When NaLi2TaSSe3 (Cm, no. 8) is calculated with HSE (remark: doubtful: it includes the strain energy of another functional's geometry), the formation energy referenced to the R3m phases of Li3TaSSe3 and Na3TaSSe3 is -3.816 meV/atom.